Mo(110) bonded to Sc-terminated ScB2(0001) / r²SCAN+rVV10 / reversible work per unit area to separate the interface into two free surfaces: 3.86 J m⁻² / effective work of adhesion min(W_sep, 2γ_metal): 3.86 J m⁻² / contact angle: 82 degrees / interfacial separation: 2.53 Å
film of Bi2Se3O10(110) on PrCuS2(110) / r²SCAN+rVV10 / work per unit area to separate the interface into two free surfaces: 0.58 J m⁻² / smallest cross-interface atomic separation: 2.40 Å / interface dipole: -0.39 eV
film of LaS(100) on ZrGe(110) / r²SCAN+rVV10 / work per unit area to separate the interface into two free surfaces: 1.33 J m⁻² / smallest cross-interface atomic separation: 2.67 Å / work function of LaS minus that of ZrGe: -1.65 eV
film of Rh2S3(010) on As2Se3(010) / r²SCAN+rVV10 / work per unit area to separate the interface into two free surfaces: 0.58 J m⁻² / smallest cross-interface atomic separation: 2.45 Å / interface dipole: 0.69 eV
film of TiW(100) [bcc (100)] on PtSe2(0001) / r²SCAN+rVV10 / work per unit area to separate the interface into two free surfaces: 2.69 J m⁻² / smallest cross-interface atomic separation: 2.44 Å / work function of TiW minus that of PtSe2: -1.11 eV
Cmc21 Ge2ON2(110) on R-3m Bi2Te3(0001) / r²SCAN+rVV10 / work per unit area to separate the interface into two free surfaces: 0.50 J m⁻² / smallest cross-interface atomic separation: 2.70 Å / interface dipole: 1.34 eV
P21/m ZrS3(001) on R-3m GeSb2Te4(0001) / r²SCAN+rVV10 / work per unit area to separate the interface into two free surfaces: 0.29 J m⁻² / smallest cross-interface atomic separation: 3.75 Å / interface dipole: 0.05 eV
film of Bi4Se3(0001) on MgPdF6(0001) / r²SCAN+rVV10 (remark: this method failed a lab check: work of separation) / work per unit area to separate the interface into two free surfaces: 0.49 J m⁻²
Pnma NdBO3(101) on Cmc21 Si2N2O(110) / r²SCAN+rVV10 / work per unit area to separate the interface into two free surfaces: 2.27 J m⁻² / smallest cross-interface atomic separation: 1.70 Å / interface dipole: -2.45 eV
P63/mmc Hf(10-10) on P4/nbm BaAl2Te4(100) / r²SCAN+rVV10 (remark: this method failed a lab check: work of separation) / work per unit area to separate the interface into two free surfaces: 1.86 J m⁻²
film of InGaO3(0001) on TiO2(110) (P42/mnm) / r²SCAN+rVV10 / work per unit area to separate the interface into two free surfaces: 0.51 J m⁻² / smallest cross-interface atomic separation: 1.88 Å / interface dipole: -0.27 eV
Cmcm HfSi2(010) on I4/mmm Ba2SnO4(001) / r²SCAN+rVV10 (remark: this method failed a lab check: work of separation) / work per unit area to separate the interface into two free surfaces: 1.18 J m⁻²